First-principles data

crystal, space group, system, method, N(E) within ~0.4 eV of EF [states/eV per atom]
MgHfNi4, F-43m, "neutral Hf-on-Mg antisite, 24-atom cell", r²SCAN, 0.726